Simulation summary

Q: What does PBE+D3(BJ) give for a sheet of InP (space group P4/nmm) (1 layer) (remark: doubtful)?
A: The electron work function is 5.73 eV.
Experiment gives InP (F-43m) a work function of 4.8 eV.

Q: What does DFT-PBE give for orthorhombic platinum disulfide(001) (space group Pnnm) (film 9.2 angstroms in thickness)?
A: The electron work function is 4.95 eV.

Q: What does DFT-PBE give for monoclinic B3AlP2As2(010) (space group Cm) (film 5.1 angstroms in thickness)?
A: The electron work function is 5.22 eV.

Task: estimate the DFT-PBEsol result for L10 PtCo(110) (space group P4/mmm) (film 5.6 angstroms in thickness).
Answer: electron work function 5.28 eV

Q: What does DFT-PBEsol give for NiAs-type zirconium monotelluride(11-20) (space group P63/mmc) (film 5.5 angstroms in thickness)?
A: The electron work function is 3.73 eV.

Task: estimate the r²SCAN+rVV10 result for the (001) surface of NiB (space group Cmcm) (8.9 Å film).
Answer: electron work function 5.28 eV

Q: What does DFT-PBEsol give for a slab cut parallel to the (10-10) plane of niobium nitride (~10 Å thick, outermost Nb replaced by Mo)?
A: The electron work function is 3.80 eV.

Q: What does DFT (LDA) give for monoclinic ordered Hf0.5Ti0.5Si2(001) (space group C2/m) (film 19.2 angstroms in thickness)?
A: The electron work function is 4.72 eV.

Task: estimate the WC result for tetragonal cupric oxide(101) (space group P42/mmc) (film 10.3 angstroms in thickness).
Answer: electron work function 5.54 eV
In the lab, CuO (tenorite, C2/c) shows a work function of 5.3 eV.

Task: estimate the r²SCAN+rVV10 result for a nanosheet of monoclinic Mo3ZrSe3Te5 (space group Pm) (layer number N = 1) (remark: doubtful).
Answer: electron work function 5.46 eV

Q: What does DFT (LDA) give for tetragonal NbSiAs(100) (space group P4/nmm) (film 8.8 angstroms in thickness)?
A: The electron work function is 4.76 eV.

Q: What does DFT-PBEsol give for the (11-20) surface of rhombohedral Bi (space group R-3m) (18.1 Å film)?
A: The electron work function is 4.14 eV.
Experimentally, Bi (R-3m) has a work function of 4.4 eV (average over several experimental determinations).

Task: estimate the DFT (r2SCAN) result for a nanosheet of W3TiTe6S2 (remark: doubtful).
Answer: electron work function 4.76 eV

Q: What does DFT-PBE give for monoclinic NiCoSi4(001) (space group C2/m) (film 12.9 angstroms in thickness)?
A: The electron work function is 4.96 eV.

Task: estimate the DFT-PBEsol result for a (111) film of CoSi2 (about 9 Å thick, with V for the outermost Si).
Answer: electron work function 3.35 eV

Task: estimate the DFT (LDA) result for orthorhombic VBiN2F2(010) (space group Cmmm) (film 3.8 angstroms in thickness).
Answer: electron work function 5.31 eV